Calculated properties

Rb<sub>2</sub>TlInCl<sub>6</sub> (space group P2<sub>1</sub>/c, #14) | r²SCAN+rVV10 | bulk modulus 20 GPa